First-principles data

- MgNiO3 (space group R-3): PBEsol lattice constant a 4.892 Å, lattice constant c 13.47 Å
- tetragonal Au7InGe2 (space group I4/mmm): HSE06 (remark: doubtful: it relaxed to a cell whose proportions differ from the given one's by over 8%) density of states within about 0.4 eV of the Fermi level 0.256 states/eV per atom
- trigonal BiGa3Sb2Se6Te3 (space group P31m): r2SCAN+rVV10 density of states within about 0.4 eV of the Fermi level 0.119 states/eV per atom
- rhombohedral Zn2Hg2CdSe5 (space group R3m): Stillinger-Weber (force field) bulk modulus 58 GPa